Task: estimate the MS2 result for SrHfP2 (space group R-3m).
Answer: energy of formation -1.25 eV/atom

Q: What does DFT-PBEsol give for Ir1 P1 Y1 (space group P$\bar{6}$2m, hexagonal)?
A: The energy of formation is -1.20 eV/atom.

Task: estimate the DFT (r2SCAN) result for Cr1 Cu1 Fe4 (space group F$\bar{4}$3m, cubic).
Answer: energy of formation 0.44 eV/atom

Q: What does optB88-vdW give for Sr2ZnGa3 (space group Pmm2)?
A: The energy of formation is -0.49 eV/atom.

Task: estimate the SCAN+rVV10 result for Ga1 Mg2 Sn1 (space group I4/mmm, tetragonal).
Answer: energy of formation -0.17 eV/atom

Q: What does DFT (LDA) give for ordered Zr$_{0.5}$Ti$_{0.5}$Si (space group Amm2, orthorhombic) (remark: doubtful: it includes the strain energy of another functional's geometry)?
A: The energy of formation is -0.89 eV/atom.

Task: estimate the rVV10 result for Ga2 In2 S3 Se1 (space group R3m, rhombohedral).
Answer: energy of formation -0.62 eV/atom

Q: What does DFT (LDA) give for InNbO4 (space group Cmmm) (remark: doubtful: it includes the strain energy of another functional's geometry)?
A: The energy of formation is -2.55 eV/atom.

Task: estimate the PET-OMat-S (machine-learned potential) result for As1 S3 Sc1 (space group R3c, rhombohedral).
Answer: energy of formation -0.96 eV/atom

Task: estimate the hybrid DFT (HSE06) result for La4O (space group Pm-3m) (remark: doubtful: it includes the strain energy of another functional's geometry).
Answer: energy of formation -1.14 eV/atom

Q: What does PET-OMAD-S (machine-learned potential) give for AlGa2 (space group Fd-3m)?
A: The energy of formation is 0.20 eV/atom.

Q: What does r2SCAN+D3(BJ) give for CsPO3 (space group Immm) (remark: doubtful: it includes the strain energy of another functional's geometry)?
A: The energy of formation is -2.30 eV/atom.
Experiment gives CsPO3 (phase not stated) a formation enthalpy of -296.7 kcal/mol (298 K).